Calculated properties

Crystal, Space group, System, Functional, Remark, Result
YScInAl, F-43m, -, r2SCAN, -, electronic density of states near the Fermi level (within about 0.2 eV) 0.430 states/eV per atom
Mn5Ge, -, "(100) film, about 7 Å thick", PBEsol, doubtful, electronic density of states near the Fermi level (within about 0.2 eV) 0.940 states/eV per atom; spin polarization around the Fermi energy 14.86 %; largest on-site spin moment 3.631 μ_B
TaVMo, -, "(100) film, about 8 Å thick (on the ordered crystal's own axes), with Nb for the outermost V", vdW-DF-cx, -, electronic density of states near the Fermi level (within about 0.2 eV) 0.878 states/eV per atom
SnInCu (110), "F-43m, No. 216", 17.8 Å film, HSE06, doubtful, electronic density of states near the Fermi level (within about 0.2 eV) 0.269 states/eV per atom
GaPtZr4 (101), "P4/mcc, No. 124", 6.3 Å film, r2SCAN, -, electronic density of states near the Fermi level (within about 0.2 eV) 1.159 states/eV per atom
Ag4Al3, Cm, "(010) surface, 4.4 Å film", r²SCAN+D3(BJ), -, electronic density of states near the Fermi level (within about 0.2 eV) 0.421 states/eV per atom
Zr6NO2 (001), "Pnnm, No. 58", 4.9 Å film, r2SCAN, -, electronic density of states near the Fermi level (within about 0.2 eV) 0.659 states/eV per atom
Zn5Au2Ir (100), "I4/mmm, No. 139", 6.0 Å film, LDA, -, electronic density of states near the Fermi level (within about 0.2 eV) 0.277 states/eV per atom
Ga3CoHf3 (001), "C2/m, No. 12", 12.4 Å film, r2SCAN, -, electronic density of states near the Fermi level (within about 0.2 eV) 0.727 states/eV per atom
Ta3Mo, Immm, -, HSE06, -, electronic density of states near the Fermi level (within about 0.2 eV) 0.741 states/eV per atom; ⟨vF⟩ 5.540 10⁵ m/s
Ti2C (100), "Pnma, No. 62", 14.9 Å film, PBEsol, -, electronic density of states near the Fermi level (within about 0.2 eV) 0.826 states/eV per atom
NbZr2HfS8, "C2/m, No. 12", "2D sheet, 1 layer", rev-vdW-DF2, -, electronic density of states near the Fermi level (within about 0.2 eV) 0.334 states/eV per atom
AlTaTi, -, "slab model of the (10-10) surface, about 8 Å thick, with Ga for the outermost Al", OFR2, -, electronic density of states near the Fermi level (within about 0.2 eV) 0.876 states/eV per atom
Al7Ag, "R-3m, No. 166", -, SOGGA, -, electronic density of states near the Fermi level (within about 0.2 eV) 0.380 states/eV per atom
Al5Pd2Zr (100), "I4/mmm, No. 139", 6.1 Å film, r2SCAN, doubtful, electronic density of states near the Fermi level (within about 0.2 eV) 0.460 states/eV per atom
Pt2ZnGa2, -, "(100) film, about 14 Å thick (on the ordered crystal's own axes), with Sn for the outermost Ga", LDA, -, electronic density of states near the Fermi level (within about 0.2 eV) 0.285 states/eV per atom
AgAu3 (0001), "P6_3/mmc, No. 194", 4.8 Å film, MS0, doubtful, electronic density of states near the Fermi level (within about 0.2 eV) 0.193 states/eV per atom
GaAgSr2 (010), "Amm2, No. 38", 9.1 Å film, HISS, doubtful, electronic density of states near the Fermi level (within about 0.2 eV) 0.557 states/eV per atom
SrRh2Sn2, P4/nmm, "(100) surface, 9.0 Å film", optPBE-vdW, -, electronic density of states near the Fermi level (within about 0.2 eV) 0.630 states/eV per atom
Mn2CrSi (110), "P4/mmm, No. 123", 7.9 Å film, PBEsol, doubtful, electronic density of states near the Fermi level (within about 0.2 eV) 0.915 states/eV per atom; spin polarization around the Fermi energy -47.72 %; largest on-site spin moment 1.590 μ_B
Sn8AgAu6 (0001), "R-3, No. 148", 12.5 Å film, PBEsol, -, electronic density of states near the Fermi level (within about 0.2 eV) 0.430 states/eV per atom
BiSnAuPd (11-20), "P3m1, No. 156", 4.3 Å film, HSE06, -, electronic density of states near the Fermi level (within about 0.2 eV) 0.419 states/eV per atom
Sc2SiS, -, "(11-20) film, about 7 Å thick ({110} on the underlying cubic axes), with Y for the outermost Sc", PBEsol, doubtful, electronic density of states near the Fermi level (within about 0.2 eV) 0.517 states/eV per atom
Ca6Pd5Ag, Cmmm, "(010) surface, 7.4 Å film", HSE06, doubtful, electronic density of states near the Fermi level (within about 0.2 eV) 0.302 states/eV per atom